First-principles data

Cu in Fm-3m, randomly placed Mo atoms on Cu sites, 2.9 per 100 lattice sites, begun with parallel moments by r2SCAN on PBEsol geometries (remark: this functional tends to overestimate metals' moments; relaxed without spin) => mean size of an atom's magnetic moment 0.00 μB, largest size of an atom's magnetic moment 0.40 μB